First-principles data

When zinc-blende ZnS [F-43m] (at 4.5 GPa) is calculated with GW (G0W0@PBE), the theoretical band-gap energy is 3.61 eV. When ZnS (β, F-43m) at ambient pressure is measured, the band gap is 3.54 eV (300 K).
We ran LDA on PbBa3Se4 [Pm-3m, #221] and found that its theoretical band-gap energy is 1.49 eV.